{"compound": "monoclinic Ni4AgCuSb2", "space_group": "Pm, #6", "method": "r²SCAN", "remark": "doubtful: it includes the strain energy of another functional's geometry", "formation energy per atom [eV/atom]": 0.0}
{"compound": "hexagonal Ni6MoSi6", "space_group": "P6/mmm, #191", "system": "+2.4% biaxial strain in the (0001) plane", "method": "GGA-PBE", "remark": "doubtful", "DOS within ~0.4 eV of EF [states/eV per atom]": 0.433}